DFT results

Calculations on RuNi2Cu3 [Pm, No. 6] (+2% biaxial (010) strain at constant perpendicular cell length) with MACE-MPA-0 (machine-learned potential) yield an E_strained − E_unstrained of 11.52 meV atom⁻¹ and a ⟨σ∥⟩ (tension positive) of 7.295 GPa.

Calculations on MgHg2Te3 [Imm2, No. 44] with hybrid DFT (HSE06) yield a theoretical lowest direct band-gap energy E_dir of 1.029 eV.

With DFT (PBEsol), we obtain for Mn2PtPdNi4 [Pmm2, No. 25] a V/N of 12.1 A^3/atom.

Calculations on Sc2GaAlN4 [Cm, No. 8] with DFT (PBEsol) yield a hole effective mass (harmonic mean over directions) of 0.432 m_e, a Voigt–Reuss–Hill shear modulus of 137.0 GPa, a VRH Young's modulus of 339.2 GPa, an isotropic Poisson ratio (VRH) of 0.238 and a polycrystalline P-wave velocity of 8.947 km s⁻¹.

With rev-vdW-DF2, we obtain for AlGaS3 [R3m, No. 160] a theoretical E_gap of 0.40 eV.

Calculations on Y3Co2Pb3 [C2/m, No. 12] with MACE-MPA-0 (machine-learned potential) yield a frequency of the lowest Γ-point optical mode (negative values denote imaginary frequencies) of 49.49 1/cm.

Calculations on LaReIn5 [P4/mmm, No. 123] with TM yield a V/N of 24.0 A^3/atom.

With GFN1-xTB (tight binding), we obtain for 4H-Ge a bulk modulus B0 of 70 GPa. Measurements on Ge (diamond, Fd-3m) find a bulk modulus of 75.2 GPa (300 K).